Computed values

Q: What does r²SCAN+rVV10 give for the reaction BuSH → SBu* + H* (by S-H scission; BuSH = butanethiol) on pristine Rh(111) (0.99 nm² cell) (remark: not checked against measurements; r2SCAN+rVV10's magnetism here may be an artefact)?
A: The reaction energy before product desorption, relative to the separated reactants, with the surface annealed is -3.16 eV.